At the LDA on r²SCAN+rVV10 geometries level, a slab of Pca2_1 Hf$_{0.5}$Zr$_{0.5}$O$_{2}$(001) in contact on both sides with the Si face of short-circuited MoSi$_{2}$(001) electrodes (8 cation planes thick, ordered alloy, tetragonal MoSi2 strained to fit the film, abrupt single-domain model, polarization counted from cubic fluorite) (remark: not checked against measurements) shows a through-thickness electric field in the film (positive along P, negative against it) of 5.2 MV/cm. According to DFT (LDA), HfO$_{2}$, tetragonal, S.G. P42/nmc, cation sites 6.25% Sr and 6.25% Mo (0 GPa, Hf$_{28}$Sr$_{2}$Mo$_{2}$O$_{64}$ quasirandom supercell, single configuration) (remark: not checked against measurements; the tetragonal cell is distorted, and is tetragonal only on average) has a shortest pseudocubic lattice parameter of 5.049 Å, an intermediate pseudo-cubic cell parameter of 5.076 Å and a max(a$_{pc}$, b$_{pc}$, c$_{pc}$) of 5.113 Å. At the DFT-PBEsol level, magnesium and niobium co-doped HfO$_{2}$, monoclinic P21/c polymorph, 3.12% and 6.25% of cation sites respectively (0 GPa, Hf$_{29}$Nb$_{2}$MgO$_{64}$ quasirandom supercell, single configuration) (remark: not checked against measurements) shows a shortest pseudocubic lattice parameter of 5.084 Å, an intermediate pseudo-cubic cell parameter of 5.163 Å and a max(a$_{pc}$, b$_{pc}$, c$_{pc}$) of 5.264 Å. At the LC-ωPBE-D3(BJ)/SMD//B3LYP-D4 level, the aqueous oxidation of the Si-H bond of SiH(SiH3)F-H (a cluster model of silicon) by peracetic acid (3 further explicit waters, etchant at 1 mol/L, multistep oxidation) (remark: this method missed its lab check; the change with temperature is unreliable) shows a lg(k/s⁻¹) per bond from Eyring theory at 80 °C and c(etchant) = 1 mol/L of -3.3. At the PBE0-D3(BJ)//ωB97X-D3(BJ) level, the reactant-side complex (gas-phase ligand exchange, Pt(CH$_{2}$CHCH$_{2}$)$_{2}$ + Ga(CH$_{3}$)$_{3}$ → Pt(CH$_{2}$CHCH$_{2}$)(CH$_{3}$) + Ga(CH$_{2}$CHCH$_{2}$)(CH$_{3}$)$_{2}$) (total electron spin 0) (remark: not checked against measurements) shows an enthalpy change from the free reactants at 298 K of -37.0 kJ/mol. According to DFT-HSE06, a Bi atom occupying a Ga lattice site (BiGa) in Ga$_{7}$AlAs$_{8}$ (F$\bar{4}$3m) (ordered alloy, Wyckoff position 4a, coordinated by 4 As at an average distance of 2.46 Å) (remark: spin-orbit coupling matters here, and is left out) has a (+2/+1) CTL above the VBM of 0.40 eV, a (+2/+1) CTL below the CBM of 1.08 eV, a (+1/0) CTL above the VBM of 0.89 eV and a donor ionization energy (+1/0) of 0.59 eV. At the RPBE on r²SCAN geometries level, the recoil ejection of AlF3 from the surface of α-Al$_{2}$O$_{3}$(1$\bar{1}$02) fluorinated with 8.2 nm⁻² terminal F and 8.2 nm⁻² bridging F (collective kick of the AlF$_{3}$ unit (shared ligands in) along the surface normal, outward, 3 Al–O and 4 F–Al bonds to the surface, Al at −1.57 Å relative to the highest atom, 1.22 nm² cell, 0 K) (remark: not checked against measurements) shows an unrelaxed removal energy of neutral AlF$_{3}$ (all atoms fixed) of 8.68 eV. At the DFT-HSE06 level, H_i near the interface of Al$_{0.5}$Ga$_{0.5}$N grown pseudomorphically on GaN(0001) (5.3 Å into GaN, measured from its Ga-face (0001) junction with Al$_{0.5}$Ga$_{0.5}$N (interface 1), N coordination 1 at defect charge +1, Ga coordination 3 at defect charge -1) (remark: one site in one model; its depth differs with its charge; this method missed its lab check) shows a +1/-1 CTL relative to the Al$_{0.5}$Ga$_{0.5}$N VBM of 3.37 eV.